Ge5Te4Se (C2/m), electrons by r²SCAN+SOC (remark: The undoped crystal's own electrons and holes change the coefficient by 10 μV/K or more up to 10¹⁸ per cm³ at 300 K, up to 10¹⁹ at 600 K and up to 10²⁰ at 900 K, and the second set's often at heavier doping and lower temperature too. Those values, of which some even have their sign reversed, hang on the gap, and on giving electrons and holes the same relaxation time. r2SCAN usually makes a gap too narrow. HSE06 gives these bands a gap of 0.27 eV) => S at carrier concentration 1e+18 cm⁻³ and T = 600 K 51 μV/K, S at carrier concentration 1e+20 cm⁻³ and T = 600 K -232 μV/K, S at carrier concentration 1e+21 cm⁻³ and T = 600 K -117 μV/K
tetragonal Ni$_2$VGa (I4/mmm, No. 139) by r2SCAN (remark: With all its spins parallel, the crystal lies 2.7 meV per spin above this order in r2SCAN, which is far less than in the model. So its spins don't follow the model, and none of these values can be relied on) => mean V spin moment together with the spin it induces in its surroundings 1.64 μ_B
cubic FeCoGaSi (F$\bar{4}$3m, No. 216) by r²SCAN+SOC => magnetic anisotropy energy density 0.55 MJ/m³, magnetic anisotropy ΔE 0.15 meV per magnetic atom
orthorhombic Mg$_2$InSbN$_4$ (Pmn2$_1$, No. 31), point defect $\mathrm{W_{Sb}}$, chemical potentials set by the host's decomposition products by r²SCAN with HSE06 band edges (remark: further charges may be stable) => formation energy ΔE$_f$ with the Fermi level at the center of the bandgap -0.06 eV
orthorhombic PtZnSn (Pnma, No. 62) by r2SCAN => principal EFG component V$_{zz}$ at the Pt site 8.65 ×10²¹ V/m², η of the EFG at Pt 0.37
tetragonal platinum silicide (I4/mcm, No. 140) by r2SCAN => principal EFG component V$_{zz}$ at the Pt site 45.1 ×10²¹ V/m², η of the EFG at Pt 0.25
tetragonal CoIrZn (I4mm, No. 107) by r²SCAN+SOC => orbital contribution to the Co magnetic moment with spins oriented along the c axis 0.052 μ_B, orbital contribution to the Ir magnetic moment with spins oriented along the c axis 0.110 μ_B, local orbital moment on Co for spin quantisation along the a axis 0.055 μ_B, local orbital moment on Ir for spin quantisation along the a axis 0.112 μ_B
YCoSn (C2/m) by r²SCAN+SOC => Co orbital moment for magnetization along [−0.23 0 1] 0.056 μ_B, Co orbital moment for magnetization along [0.71 0 1] 0.042 μ_B
rhombohedral GaAlO$_2$ (R$\bar{3}$m, No. 166) by r2SCAN => visible transmittance T$_{vis}$ at a film thickness of 10 nm 41 %
cubic Ba$_3$Ir$_4$Sn$_4$ (I$\bar{4}$3m, No. 217) by r2SCAN => principal EFG component V$_{zz}$ at the Ir site -2.00 ×10²¹ V/m², η of the EFG at Ir 0.00
hashemite (barium chromate), at the r2SCAN geometry by G0W0 from PBE => calculated bandgap 5.05 eV; vs experiment: band gap = 2.6 eV
Mn2WGe (I4/mmm) by r²SCAN+SOC => orbital contribution to the Mn magnetic moment with spins oriented along the c axis 0.020 μ_B
Ca3BN3 (P4/mmm) by r2SCAN => hole-polaron mass m$_{pol}$ 1.6 mₑ
orthorhombic Cd$_4$OS$_3$ (Pmn2$_1$, No. 31) by GW (G0W0 from r²SCAN) => calculated bandgap 2.05 eV
orthorhombic diiron carbide (Pnnm, No. 58) by r²SCAN+SOC => orbital contribution to the Fe magnetic moment with spins oriented along the c axis 0.045 μ_B, local orbital moment on Fe for spin quantisation along the a axis 0.035 μ_B
monoclinic BaTi$_2$F$_{10}$ (C2/c, No. 15), point defect $\mathrm{Nb_{Ti}}$, in the growth regime where the defect forms most readily by r²SCAN with HSE06 band edges (remark: further charges may be stable) => defect formation energy of the +1 charge state for E$_F$ at the valence band edge -5.14 eV, defect formation energy of the 0 charge state for E$_F$ at the valence band edge 0.27 eV